Calculated properties

Within SevenNet-l3i5 (machine-learned potential), Sn$_3$GeO$_8$ [#71] is found to have an energy of mixing from SnO2 and GeO2 in the P42/mnm structure of 29.05 meV/atom. Within HSE06@PBE, the (110) face of zinc-blende SiGe [#216] (H-terminated 5.9 Å slab) is found to have an ionization potential of 5.10 eV.